crystal	system	functional	remark	result
vacuum-separated Hf₀.₅Zr₀.₅O₂ (1̄11) slab containing 8 cation layers and constructed from the monoclinic structure (space group P21/c)	Hf and Zr in alternate planes, in-plane lattice relaxed, with areas as cut, bare	r²SCAN+rVV10	not checked against measurements	mean cation Bader charge in cation layer 7 (counted from the face with the higher vacuum level) 2.67 e; mean cation Bader charge in cation layer 8 (counted from the face with the higher vacuum level) 2.63 e
T-phase (P42/nmc) ZrO₂ (112) film with 8 layers of metal ions and vacuum on both sides	indexed on a 3.6 × 3.6 × 5.2 Å cell, with 1 HCl taken up on each face per 37 Å² cell	r²SCAN+rVV10	not checked against measurements; it may have no barrier to the lower form; sensitive to the arrangement of H; only metastable	mean cation Bader charge in cation layer 7 (counted from the face with the higher vacuum level) 2.66 e; mean cation Bader charge in cation layer 8 (counted from the face with the higher vacuum level) 2.63 e
freestanding (101)-oriented HfO₂ thin film 8 cation layers thick, cut from the ferroelectric orthorhombic Pca2_1 phase	polar axis c, 1×2 cell, with 3 × (F⁻ added on the positive face and O replaced by F on the negative face) per 73 Å² cell	r²SCAN+rVV10	not checked against measurements	mean cation Bader charge in cation layer 7 (counted from the polarization's positive face) 2.65 e; mean cation Bader charge in cation layer 8 (counted from the polarization's positive face) 2.62 e
free-standing α-Ga₂O₃(011̄2) slab (corundum, R3̄c) with 7 cation layers	indexed on a 5.0 × 5.0 × 13.4 Å cell, bare	r²SCAN+rVV10	not checked against measurements	mean cation Bader charge in cation layer 7 (counted from the face with the higher vacuum level) 1.92 e
free-standing TiO₂ in the rutile structure (P42/mnm, (100) slab, thickness = 10 cation layers)	bare	r²SCAN+rVV10	not checked against measurements	mean cation Bader charge in cation layer 7 (counted from the face with the higher vacuum level) 2.36 e; mean cation Bader charge in cation layer 8 (counted from the face with the higher vacuum level) 2.36 e; mean cation Bader charge in cation layer 9 (counted from the face with the higher vacuum level) 2.35 e; mean cation Bader charge in cation layer 10 (counted from the face with the higher vacuum level) 2.28 e
free-standing GeO₂ in the rutile structure (P42/mnm, (001) slab, thickness = 16 cation layers)	bare	r²SCAN+rVV10	not checked against measurements	mean cation Bader charge in cation layer 7 (counted from the surface, mean of both faces) 2.59 e; mean cation Bader charge in cation layer 8 (counted from the surface, mean of both faces) 2.59 e